Calculated properties

At the DFT (PBEsol) level, CaGa2SiN4 (I-42m) shows a calculated lowest direct bandgap of 2.164 eV.